RbLi2YCl6 (R-3), +5.4% shear strain between [0001] and [1-100] | DFT (PBEsol) (remark: without LO-TO splitting) | maximum zone-center phonon frequency (no LO-TO splitting): 323 cm-1
Ta$_{5}$Al (Cmmm) | DFT (r2SCAN) (remark: without LO-TO splitting) | maximum zone-center phonon frequency (no LO-TO splitting): 302 cm-1
WMo$_{2}$S$_{5}$Te (P3m1), biaxially strained by -0.5% in the (0001) plane | GFN1-xTB (tight binding) (remark: doubtful: it relaxed to a cell whose proportions differ from the given one's by over 8%; without LO-TO splitting) | maximum zone-center phonon frequency (no LO-TO splitting): 450 cm-1
ZrSnSSe$_{3}$ (P3m1), under 0.5 GPa | rVV10 (remark: without LO-TO splitting) | maximum zone-center phonon frequency (no LO-TO splitting): 287 cm-1
NaLi$_{2}$Bi (R3m) | PET-OMat-S (machine-learned potential) (remark: without LO-TO splitting) | maximum zone-center phonon frequency (no LO-TO splitting): 361 cm-1
ordered CsO$_{4}$I$_{0.5}$Br$_{0.5}$ (I$\bar{4}$m2), biaxially strained by +0.5% in the (001) plane | DFT (PBEsol) (remark: without LO-TO splitting) | maximum zone-center phonon frequency (no LO-TO splitting): 868 cm-1
HfRu$_{2}$B$_{2}$ (I4/mmm), under 8 GPa | hybrid DFT (HSE06) (remark: without LO-TO splitting) | maximum zone-center phonon frequency (no LO-TO splitting): 499 cm-1
Ag$_{5}$Cu (Pmmm) | DFT-LDA (remark: without LO-TO splitting) | maximum zone-center phonon frequency (no LO-TO splitting): 210 cm-1
wurtzite magnesium telluride (P6$_{3}$mc), biaxially strained by +1.5% in the (0001) plane | DFT (PBEsol) (remark: without LO-TO splitting) | maximum zone-center phonon frequency (no LO-TO splitting): 253 cm-1
CuPb2As3 (Cc) | DFT (PBEsol) (remark: without LO-TO splitting) | maximum zone-center phonon frequency (no LO-TO splitting): 246 cm-1
Zr$_{2}$CoNi (P2$_{1}$/m), under 12 GPa | PET-OMAD-S (machine-learned potential) (remark: without LO-TO splitting) | maximum zone-center phonon frequency (no LO-TO splitting): 259 cm-1
Cd5STe4 (R3m), +0.8% uniaxial strain along [1-100] | Stillinger-Weber (force field) (remark: without LO-TO splitting) | maximum zone-center phonon frequency (no LO-TO splitting): 330 cm-1
GeSiCSn (Cc) | PET-MAD-S 1.6+D3(BJ) (machine-learned potential) (remark: without LO-TO splitting) | maximum zone-center phonon frequency (no LO-TO splitting): 720 cm-1
BiSAt (P2$_{1}$/m), uniaxial [100] strain of +1.5% | HSE06+D3(BJ) (remark: without LO-TO splitting) | maximum zone-center phonon frequency (no LO-TO splitting): 259 cm-1
CaScLi$_{2}$Ga$_{2}$ (P$\bar{3}$m1), biaxially strained by +1.5% in the (0001) plane | DFT (PBEsol) (remark: without LO-TO splitting) | maximum zone-center phonon frequency (no LO-TO splitting): 388 cm-1
Sb$_{4}$Se$_{3}$ (Pnma), under 1.5 GPa | r2SCAN+D3(BJ) (remark: without LO-TO splitting) | maximum zone-center phonon frequency (no LO-TO splitting): 221 cm-1
Sc$_{2}$PBi (P6$_{3}$/mmc), under 1.5 GPa | DFT (r2SCAN) (remark: without LO-TO splitting) | maximum zone-center phonon frequency (no LO-TO splitting): 309 cm-1
Ca$_{2}$IrAgC (P4/mmm) | PET-OMat-S (machine-learned potential) (remark: without LO-TO splitting) | maximum zone-center phonon frequency (no LO-TO splitting): 785 cm-1
ordered Mg$_{0.5}$Cd$_{0.25}$Zn$_{0.25}$O (R3m) | DFT (r2SCAN) (remark: without LO-TO splitting) | maximum zone-center phonon frequency (no LO-TO splitting): 610 cm-1
Zr4Nb3 (I4/mmm) | DFT (PBEsol) (remark: without LO-TO splitting) | maximum zone-center phonon frequency (no LO-TO splitting): 179 cm-1
Al2InGaPSb3 (Amm2) | AM05 (remark: without LO-TO splitting) | maximum zone-center phonon frequency (no LO-TO splitting): 352 cm-1
Ta$_{4}$Nb$_{3}$ (P6/mmm), biaxially strained by -3.6% in the (0001) plane | MACE-MPA-0 (machine-learned potential) (remark: without LO-TO splitting) | maximum zone-center phonon frequency (no LO-TO splitting): 378 cm-1
MoN (P63/mmc), +2.4% biaxial strain in the (10-10) plane, other dimensions held | hybrid DFT (HSE06) (remark: without LO-TO splitting) | maximum zone-center phonon frequency (no LO-TO splitting): 582 cm-1
Al$_{6}$N$_{3}$PAs$_{2}$ (P31m) | DFT (r2SCAN) (remark: without LO-TO splitting) | maximum zone-center phonon frequency (no LO-TO splitting): 661 cm-1